| crystal | symmetry | case | method | remark | result |
|---|---|---|---|---|---|
| oxidation of the Si–Ge bond in the SiGe cluster model SiH2(OH)-Ge(SiH3)3 by H2O2 in aqueous solution | - | alternative path (not the lowest found) via multi-step oxidation, 3 extra explicit waters, 1 M etchant | LC-ωPBE-D3(BJ)/SMD//B3LYP-D4 | this method missed its lab check; ωB97M-V's barriers for Ge and SiGe are far above those from measured etch rates | Gibbs energy of activation at 25 °C taken as the largest increase from the reactants or any preceding minimum 117.1 kJ mol⁻¹ |
| Σ25 (430)[001] symmetric tilt grain boundary in rock-salt TiN | - | - | PBEsol + Landauer transport | the same calculation in r2SCAN missed its lab check on pure metals' clean boundaries | RA 0.744 fΩ m²; electron reflection coefficient R (mean) 48.2 %; areal Landauer conductance 0.6479 ×10¹⁵ S/m² |
| bare Mo(110) slab | - | MoCl5 adsorbed on a full inhibitor layer of acetone (bound by acetone → C3H5O* + ½ H2; 4.6 per nm²), cell footprint 1.54 nm² | r2SCAN+rVV10 | the adsorbed precursor is ionized, so this holds only at about one per cell | closest Cl···H contact, Cl of the molecule to H of an inhibitor 2.62 Å; height of the precursor Mo atom above the topmost heavy atom of the undisturbed layer 2.7 Å; Bader net charge of the adsorbate -0.84 e |
| clean MgO(100) | - | etch step NF3(g) → F (on 1 Mg) + NF2 (on 3 Mg and 1 O) (NF3 breaking its N-F bond), computational cell spanning 1.41 nm² in the surface plane | HSE06-D3(BJ)//r2SCAN+rVV10 | not checked against measurements | E_act (adsorbed reactants → TS) 1.53 eV; transition state energy E_TS referenced to the free reactants 1.24 eV; reverse barrier height 1.85 eV; overall E_a (max. rise from any state to a later state) 1.53 eV |
| (001)-oriented anatase TiO2 after surface hydroxylation (4.7 × 10¹⁴ terminal OH groups/cm²) | - | N atom (in C8H25HfN4; bonded to H, 2 C and Hf) of reacted Hf(NMe2)4 (turned into C8H25HfN4 (with H from the slab, on O and Ti)), surface concentration Γ = 0.78 nm⁻² | HSE06 ΔSCF on r2SCAN+rVV10 geometries | its lab check passed, but had no case like this; the real surface's full reconstruction is left out; other products may be lower | N 1s XPS binding energy referred to the vacuum level of the surface before adsorption and calibrated to a single measured peak 405.18 eV |
| CH3CHCH2 on the (111) surface of iridium | - | - | r2SCAN+rVV10//rev-vdW-DF2 | the same calculation in rev-vdW-DF2 missed its lab check on binding energies | harmonic ΔG_ads at 200 °C, 10 Pa -0.27 eV; harmonic ΔG_ads at 300 °C, 10 Pa 0.00 eV; harmonic ΔG_ads at 400 °C, 10 Pa 0.27 eV |
| an isolated pair of neutral B and Mn atoms | - | lowest electronic state found, spin-unrestricted | scalar-relativistic ωB97M-V | unlike r2SCAN's | N↑ − N↓ at 0.6 Å separation 0.00; N↑ − N↓ at 1.5 Å separation 2 |
| wurtzite AlN containing 25 at.% scandium relative to total cations | - | (0001)-oriented film at 0% biaxial strain, single Al36Sc12N48 special quasirandom structure | r2SCAN | the same calculation in r2SCAN+rVV10 missed its lab check | in-plane optical dielectric constant (perpendicular to c) 4.77; ε_zz^∞ (z ∥ c) 4.99 |
| Heusler Pd2ScAl | Fm-3m, No. 225 | - | r2SCAN with spin–orbit coupling | not checked against measurements; the phonons aren't converged; the lattice has imaginary phonons at 295 K in one or more functionals | λ_ep 0.563; transport electron-phonon coupling constant λ_tr 0.747; ω_log 8.54 meV |
| InGaZnO4 (amorphous) | - | O atom (bonded to 1 In and 3 Zn at 2.00 to 2.23 Å), quenched sample no. 6, free of defects | HSE06 on r2SCAN geometries | such values missed their lab check; a learned potential made the glass | ¹⁷O quadrupolar coupling constant C_Q 3.10 MHz |
| ZrO2 in the monoclinic P21/c phase with cation-site fractions of 3.12% La and 3.12% Al and a compensating O-site vacancy fraction of 1.56% | - | unstressed, disorder represented by a single Zr30LaAlO63 quasirandom cell | LDA | - | mean strain-clamped static permittivity, electronic plus ionic 19.9; lowest principal static κ at fixed strain 16.8; intermediate principal static dielectric constant at constant strain 21.0; highest principal component of the static clamped-strain permittivity 22.1 |
| reaction NH3* + I* → NH2* + HI* on Si-terminated TaSi2(10-12) | - | - | harmonic transition-state theory on RPBE//rev-vdW-DF2 | - | log10 k_b (s⁻¹ per site, unit coverages) at 300 °C 6.6 |
| elementary step CHCHCHCCO* + * → CHCHCH* + CCO* on Cu(111) | - | - | harmonic transition-state theory on RPBE//rev-vdW-DF2 | - | log10(k_1/s⁻¹), forward step, T = 200 °C 4.6; log10(k_1/s⁻¹), forward step, T = 300 °C 6.1; log10(k_1/s⁻¹), forward step, T = 400 °C 7.1; log10 k_b (s⁻¹ per site, unit coverages) at 300 °C 7.2 |
| process RhBr4(g) + e⁻ → RhBr3(g) + Br⁺(g) + 2e⁻ | - | - | ωB97M-V//ωB97X-D3(BJ) | not checked against measurements; a ground state's spin is unsure | minimum energy thermochemically required for the reaction at 0 K 13.09 eV |
| amorphous In-Ga-Zn oxide (In:Ga:Zn = 10:1:1) | - | In atom (bonded to 5 O; 3.86 Å from the defect) at an O vacancy (charge 0; the missing O was bonded to 2 In and 1 Ga; nearest metals In at 1.7 Å, In at 1.8 Å, Ga at 2.2 Å, In at 3.6 Å and Zn at 3.8 Å) | LAK on r2SCAN geometries | such values missed their lab check, which had only other elements; a learned potential made the glass; it may ionize in a larger cell | ¹¹⁵In NMR quadrupolar coupling parameter C_Q -117 MHz |
| free pair of neutral beryllium and carbon atoms | - | lowest electronic state found, head-on collision, vs. center-of-mass energy | scalar-relativistic CCSD(T) | not checked against measurements | classical turning point at 1 eV 1.237 Å; classical turning point at 3 eV 1.149 Å; classical turning point at 10 eV 0.958 Å; classical turning point at 30 eV 0.715 Å; classical turning point at 100 eV 0.456 Å; classical turning point at 300 eV 0.2933 Å |